AbBcBbA BcCaCcB-stacked bilayer MoSi$_2$N$_4$ with parallel layer orientation, +4% in-plane biaxial strain, sites labeled bottom to top, uppercase for anions and lowercase for cations
functional: r2SCAN+rVV10
remark: not checked against measurements
calculated band gap: 0.89 eV

calcium-doped HfO$_2$ in the polar Pca2_1 phase, Ca on 6.25% of cation sites with compensating V_O on 3.12% of O sites, (111) film under 0% biaxial strain, one quasirandom Hf$_{30}$Ca$_2$O$_{62}$ supercell, lowest of the unconstrained polarization-reversal paths found, 32 f.u. reversed
functional: HSE06 on r2SCAN+rVV10 geometries
calculated band gap (at the transition state): 5.19 eV

layered hexagonal polymorph of Zn$_{0.67}$Mg$_{0.33}$O (kept unbuckled) with lithium on 8.33% of the metal sites and 4.17% of the oxygen sites vacant for charge balance, relaxed lattice parameters and positions (zero stress), one Zn$_{28}$Mg$_{16}$Li$_4$O$_{46}$ SQS, no configurational averaging
functional: GGA-PBEsol
remark: the same calculation in HSE06 missed its lab check
calculated band gap (counting any defect levels): 1.12 eV

180° polarization domain wall on the (010) plane of orthorhombic Hf$_{0.5}$Zr$_{0.5}$O$_2$ (space group No. 29, Pca2_1), with the tetragonal pattern kept and the polar layers shifted by half a cell, cations ordered in planes that alternate along a
functional: HSE06 on r2SCAN+rVV10 geometries
remark: not checked against measurements
calculated band gap (of a single domain, on the supercell's k-mesh): 5.74 eV
calculated band gap (with the walls, on the supercell's k-mesh): 5.70 eV
valence band edge relative to a single domain's: 0.06 eV
conduction band edge relative to a single domain's: 0.01 eV

(Al, H)-codoped ZrO$_2$ in the antipolar Pbca structure (6.25% cation and 3.12% anion substitution, respectively), relaxed lattice parameters and positions (zero stress), one Zr$_{30}$Al$_2$O$_{62}$H$_2$ SQS, no configurational averaging
functional: DFT-LDA
remark: not checked against measurements
calculated band gap (counting any defect levels): 3.65 eV

polar orthorhombic (Pca21) Hf0.75Zr0.25O2 with Mg on 6.25% of the cation sites and compensating vacancies on 3.12% of the O sites, stress-free, one quasi-random Hf23Zr7Mg2O62 cell, lowest unconstrained path found for polarization reversal in 32 formula units
functional: HSE06 on r2SCAN+rVV10 geometries
calculated band gap (at the transition state): 5.78 eV

Mg-W codoped zincblende AlN with 25% and 8.33% of the cations replaced, respectively, relaxed lattice parameters and positions (zero stress), one Al$_{32}$Mg$_{12}$W$_4$N$_{48}$ SQS, no configurational averaging
functional: HSE06 on r2SCAN+rVV10 geometries
remark: this method missed its lab check
calculated band gap (counting any defect levels): 2.30 eV

Ce-substituted Pca2₁ Hf$_{0.5}$Zr$_{0.5}$O$_2$, 12.5% of cation sites, Hf$_{14}$Zr$_{14}$Ce$_4$O$_{64}$ SQS supercell, one configuration, matched to the polar phase's (111) plane at -2% biaxial strain, own lowest-energy orientation
functional: HSE06 on r2SCAN+rVV10 geometries
remark: not checked against measurements
calculated band gap (counting any defect levels): 3.98 eV

In-doped wurtzite GaN with In on 8.33% of cation sites, (0001) film, -3% biaxial strain, Ga$_{44}$In$_4$N$_{48}$ SQS cell, homogeneous polarization switching via the h-BN-like structure
functional: HSE06 on r2SCAN+rVV10 geometries
calculated band gap (at the transition state): 2.55 eV

zinc blende ZnS with Cd on 4.17% of the cation sites, stress-free, one quasi-random Zn46Cd2S48 cell
functional: HSE06 on r2SCAN+rVV10 geometries
remark: this method missed its lab check
calculated band gap (counting any defect levels): 3.35 eV

layered hexagonal GaN doped with 33.3 cat% Gd, held flat, ε$_{xx}$ = ε$_{yy}$ = +3% referred to the wurtzite phase's (0001) plane, one SQS realization, Ga$_{32}$Gd$_{16}$N$_{48}$
functional: HSE06 on r2SCAN+rVV10 geometries
remark: this method missed its lab check; 4f levels left out
calculated band gap (counting any defect levels): 2.25 eV

Sn-substituted Pca2₁ ZrO$_2$, 6.25% of cation sites, (111) film, +2% epitaxial strain, one Zr$_{30}$Sn$_2$O$_{64}$ SQS supercell
functional: HSE06 on r2SCAN+rVV10 geometries
remark: not checked against measurements
calculated band gap (counting any defect levels): 5.36 eV

GaSe-type Ga$_2$SSe bilayer in AbbA CbbC stacking with the layers facing each other through their S planes, each layer S-Ga-Ga-Se from the interface outward, stacking order: bottom → top, anions: uppercase
functional: DFT-LDA
remark: not checked against measurements
calculated band gap: 1.70 eV

bilayer of α-In2Se3-type Al2Te3 (fourfold side down) in AbBcA BaAcB stacking, stacking order: bottom → top, anions: uppercase
functional: optB86b-vdW
remark: not checked against measurements; rough, as the gap is nearly or fully closed
calculated band gap: 0.04 eV

rocksalt-structured GaN with 12.5% of its cation sites taken by Be and 12.5% by Ti, relaxed lattice parameters and positions (zero stress), one Ga$_{36}$Be$_6$Ti$_6$N$_{48}$ SQS, no configurational averaging
functional: GGA-PBEsol
remark: the same calculation in HSE06 missed its lab check
calculated band gap (counting any defect levels): 1.51 eV

gadolinium-doped HfO$_2$ in the polar Pca2_1 phase, Gd on 6.25% of cation sites with compensating V_O on 1.56% of O sites, ε = +2% (biaxial), (111) film, Hf$_{30}$Gd$_2$O$_{63}$ SQS supercell, uniform P reversal, spacer and polar layers trading places
functional: HSE06 on r2SCAN+rVV10 geometries
remark: another path to the same state is lower; 4f levels left out
calculated band gap (at the transition state): 5.10 eV

Janus monolayer Si$_2$SSe of SnS type with Si–S in the top sublayer and Si–Se in the bottom sublayer, polar initial guess, then relaxed
functional: DFT-LDA
remark: not checked against measurements; another form is lower than the polar one
calculated band gap: 0.36 eV

(Y, Cl)-codoped ZrO$_2$ in the antipolar Pbca structure (6.25% cation and 3.12% anion substitution, respectively), relaxed lattice parameters and positions (zero stress), one Zr$_{30}$Y$_2$O$_{62}$Cl$_2$ SQS, no configurational averaging
functional: GGA-PBEsol
remark: not checked against measurements
calculated band gap (counting any defect levels): 3.69 eV

rocksalt-structured GaN with 2.08% of its cation sites taken by Li and 4.17% by Ti, relaxed lattice parameters and positions (zero stress), one Ga$_{45}$Ti$_2$LiN$_{48}$ SQS, no configurational averaging
functional: HSE06 on r2SCAN+rVV10 geometries
remark: this method missed its lab check
calculated band gap (counting any defect levels): 1.98 eV

single-layer GaS stacked on polar single-layer Ga$_2$Te$_3$ with the α-In$_2$Se$_3$ structure, 2×2 GaS on the octahedral side of a √3×√3 polar layer strained to match, 30° twist, P away from GaS
functional: HSE06 on r2SCAN+rVV10 geometries
remark: not checked against measurements
calculated band gap: 0.80 eV

t-Hf$_{0.5}$Zr$_{0.5}$O$_2$:Tm (P42/nmc) with 6.25% Tm on the cation sublattice and 1.56% charge-compensating V_O on the O sublattice, relaxed lattice parameters and positions (zero stress), one Hf$_{15}$Zr$_{15}$Tm$_2$O$_{63}$ SQS, no configurational averaging
functional: r2SCAN+rVV10
remark: not checked against measurements; 4f levels left out
calculated band gap (counting any defect levels): 4.65 eV

(Al,W)-codoped HfO$_2$ in the non-polar Pbcn phase, with Al on 12.5% and W on 6.25% of cation sites, relaxed lattice parameters and positions (zero stress), one Hf$_{26}$Al$_4$W$_2$O$_{64}$ SQS, no configurational averaging
functional: r2SCAN+rVV10
remark: not checked against measurements
calculated band gap (counting any defect levels): 2.91 eV

scandium-doped ZrO$_2$ in the polar Pca2_1 phase, Sc on 12.5% of cation sites with compensating V_O on 3.12% of O sites, (001) film, -2% epitaxial strain, one Zr$_{28}$Sc$_4$O$_{62}$ SQS supercell
functional: HSE06 on r2SCAN+rVV10 geometries
remark: not checked against measurements; the polar phase is strongly distorted
calculated band gap (counting any defect levels): 5.27 eV

strontium-doped Hf$_{0.75}$Zr$_{0.25}$O$_2$ in the polar Pca2_1 phase, Sr on 3.12% of cation sites with compensating V_O on 1.56% of O sites, σ = 0, Hf$_{23}$Zr$_8$SrO$_{63}$ SQS (one configuration), homogeneous P reversal through P4_2/nmc
functional: HSE06 on r2SCAN+rVV10 geometries
calculated band gap (at the transition state): 5.35 eV